Si, Re_Si defect, charge +1, spin 1, about Td symmetry, nucleus: Si with 4 Si at 2.35 to 2.37 Å, 3.88 Å from the atom with the most spin, mean of 12 alike; PBEsol on HSE06 geometries (remark: another electronic state than HSE06's; not a gapped ground state in this method; the isotropic part lacks core polarization); isotropic hyperfine constant a(²⁹Si): -3.99 MHz; axial spin-dipolar term b of the ²⁹Si A-tensor (A∥ = a_iso + 2b): -0.40 MHz
4H-SiC [P63mc], vacancy of Si, 4H polytype, charge -1, spin 3/2, on the hexagonal site of Si, about C3v symmetry, nucleus: Si with 4 C at 1.84 to 1.90 Å, 1.84 Å from the atom with the most spin, mean of 3 alike; PBEsol on HSE06 geometries (remark: the isotropic part lacks core polarization); isotropic hyperfine constant a(²⁹Si): 5.99 MHz; axial spin-dipolar term b of the ²⁹Si A-tensor (A∥ = a_iso + 2b): -0.13 MHz